Simulation summary

Nb₆RhAu in Pm3̄, (321) face by r²SCAN => E_surf 2.51 J m⁻²
LiBaYTe₃ in Cmcm, (011) face by r2SCAN+rVV10 => ionization energy 5.04 eV
Cr₂Ta₂O₁₁ in R3̄m by r2SCAN+rVV10 => incompressibility 49 GPa
CdAlCl₄ in P1̄ by r2SCAN+rVV10 => calculated density 2.92 g/cm³, E_compound − E_competing phases 12 meV/atom, cohesive energy E_c 3.30 eV atom⁻¹
NaVO2 in R-3m by r2SCAN+U => formation energy from the elements -2.35 eV atom⁻¹
Ni₃N in P6₃22 by r²SCAN => formation energy from the elements 0.03 eV atom⁻¹
FeOCl-type ZrNBr by evGW0 from r2SCAN => lowest direct quasiparticle bandgap at the evGW₀ level 3.33 eV
Sr2Pt4In3 in Cmce, metal: Sr by r²SCAN => cathodic limit vs. Sr 0.64 V, Sr capacity of the first reduction step 19 mAh/g, oxidation potential vs. Sr metal 0.78 V, Sr capacity of the first oxidation step 19 mAh/g
Zr₃PbC in Cmcm by r²SCAN => net magnetization 0.00 μ_B/atom
Mn₂FeGa₃ in Cmce by r²SCAN => formation energy from the elements -0.19 eV atom⁻¹
ScAlB4 in Cmmm by r2SCAN+rVV10 => formation energy from the elements -0.54 eV atom⁻¹
ErCu₆Al₆ in Immm by r²SCAN => average volume per atom 14.2 Å³/atom
Ti₃GeO₈ in C222 by HSE => n-type Fermi surface complexity factor N_v*K* from HSE06 2.1, minimum eigenvalue of the electron effective mass tensor at the HSE06 level 0.67 m0, HSE06 electron effective mass along the heaviest direction 13.89 m0, HSE06 minimum direct CB1–CB2 splitting near the CBM 0.45 eV, assured N_v*K* for electrons (HSE06) 1.8, assured HSE06 electron DOS effective mass 1.39 m0
Ni₂Ga₂Si in P3̄m1 by r²SCAN => average volume per atom 13.0 Å³/atom
wolframite-type InVO₄ by HSE => n-type Fermi surface complexity factor N_v*K* from HSE06 2.1, minimum eigenvalue of the electron effective mass tensor at the HSE06 level 1.27 m0, HSE06 electron effective mass along the heaviest direction 7.57 m0, HSE06 minimum direct CB1–CB2 splitting near the CBM 0.55 eV, assured N_v*K* for electrons (HSE06) 1.9, assured HSE06 electron DOS effective mass 2.98 m0
Ca₂ZnIrO₆ in P2₁/c, neutral V(O) by r²SCAN => change in total cell magnetization due to one vacancy 1.11 μ_B
Sc₂ZrN₂ in Immm by r²SCAN => net magnetization 0.00 μ_B/atom
NiO₂ in R3̄m, (0001) face, against: GaAs by HSE06, as a correction to r2SCAN+U => HSE06 ionisation potential (IP) 9.58 eV, E_vac − E_C (HSE06) 6.86 eV
TiW₂O₈ in C2/m by r²SCAN (remark: relaxed again to a c axis 6% longer than its try's) => static ε_r 30.1
cubic Y2O3 in Ia-3 by r2SCAN+U => calculated density 5.02 g/cm³, E_compound − E_competing phases -550 meV/atom [measured: density = 5.05 g/cm³ (293 K)]
claudetite (As2O3) in P21/c by r2SCAN+rVV10 => layer exfoliation energy 18.9 meV Å⁻²
BaSn(AsO₄)₂ in C2/m by r²SCAN => calculated density 4.86 g/cm³, E_compound − E_competing phases -16 meV/atom, cohesive energy E_c 4.73 eV atom⁻¹
InGe₂Sb in I4̄2d, (112) face by GGA-PBEsol => E_surf 0.53 J m⁻²
Nd₂MgTiO₆ in P2₁/c by r²SCAN => calculated density 6.37 g/cm³, E_compound − E_competing phases -25 meV/atom
K₂Y₂B₂TeO₁₀ in P2₁/c by r²SCAN => formation energy from the elements -2.65 eV atom⁻¹
Ca₁₆MnSi₇O₃₂ in P1 by r²SCAN => average volume per atom 12.3 Å³/atom
LiIn₇Si₄F₂₄ in P4̄3m by PBE0 => average volume per atom 17.1 Å³/atom
Be15SnSe8S8 in Fmm2 by r2SCANh => calculated band gap E_g 1.37 eV
Bi₂AsS₂ in C2/m, (001) face by r2SCAN+rVV10 => semilocal ionization energy 5.09 eV, depth of the conduction band minimum below the vacuum level in semilocal DFT 4.64 eV
HfZr₂N in Cmc2₁, (001) face by the study of a molecule's splitting in DFT (r2SCAN, on a path from the gas that only a learned potential relaxed) (remark: on the second side of (001)) => activation barrier E_a for dissociative adsorption of H₂O(g) calculated with the r2SCAN functional 0.00 eV
Ce3Rh4Si4 in Immm, (112) surface by r²SCAN => E_surf 1.47 J m⁻²
Nb2InB in P63/mmc by r2SCAN+rVV10 => calculated density 7.89 g/cm³, E_compound − E_competing phases 27 meV/atom, cohesive energy E_c 6.10 eV atom⁻¹, total density of states (TDOS) at E_F 0.24 per eV per atom